DFT results

formula  symmetry  method  electron band mass [mₑ]
ordered AgBr0.75Cl0.25  Pm-3m  DFT (PBE)  0.21